Cd2Cs2O3 (C2/m) by r2SCAN+rVV10 → E_form -1.30 eV/atom
AgPt2Cs (R-3m) by r²SCAN → E_form -0.09 eV/atom
Rb2B9C2N7 (Amm2) by r²SCAN → E_form -1.05 eV/atom
V2Mo2O11 (P-1) by r2SCAN+rVV10 → E_form -2.26 eV/atom
C15 Laves phase BaPd2 (Fd-3m) by PBE → E_form -0.61 eV/atom
SnCuIrZr (F-43m) by r2SCANh → E_form -0.61 eV/atom
NaLa16Cu15O16S16 (I-42m) by HSE06 → E_form -2.23 eV/atom
silver indium diphosphate (P21/c) by r²SCAN → E_form -2.04 eV/atom
TlPbErO3 (Pnma) by r²SCAN → E_form -2.19 eV/atom
DyMgNi4 (F-43m) by r²SCAN → E_form -0.36 eV/atom
Co4Th4Ge12H (Cm), nonmagnetic calculation by r²SCAN → E_form -0.44 eV/atom
TaTiGaO6 (P42nm) by PBE+D3 → E_form -2.63 eV/atom
Al5Y2C5 (P-6m2) by PBEsol → E_form -0.24 eV/atom
LaIr2SiAs (P4/nmm) by r²SCAN → E_form -1.03 eV/atom
Pt2GdBa (Pmn21) by r²SCAN → E_form -1.04 eV/atom
Cu9Rb2S6 (C2) by r²SCAN → E_form -0.46 eV/atom
RuLaGe (P4/nmm) by r2SCAN+rVV10 → E_form -0.74 eV/atom
calcium fluoroberyllate (Cmcm) by r²SCAN → E_form -3.89 eV/atom
nickel disilicide (Pnnm) by r²SCAN → E_form -0.16 eV/atom; vs experiment: NiSi2 (CaF2 type, Fm-3m): formation enthalpy -20.7 kcal/mol
CdTi2 (I4/mmm) by PBE → E_form -0.08 eV/atom
Al5PtTi (P4/mmm) by r²SCAN → E_form -0.59 eV/atom
AgBiSCl2 (Cmcm) by vdW-DF3-opt2 → E_form -0.74 eV/atom
Cu3AsS4 (Pmn21) by r²SCAN → E_form -0.28 eV/atom; vs experiment: formation enthalpy -179 kJ/mol (enargite, 298.15 K)
ScPd3 (P63/mmc) by r²SCAN → E_form -0.85 eV/atom